First-principles data

| Compound | Case | Functional | Remark | Calculated Γ-point energy gap E_g in a supercell with 96 sheet atoms [eV] |
|---|---|---|---|---|
| one HCl molecule on free-standing monolayer h-BN with a triangular nine-atom hole (six B and three N) whose 9 rim atoms each carry one H | in its physisorption well | HSE06-D3(BJ) on r2SCAN+rVV10 geometries | the molecule can also react with the sheet | 5.46 |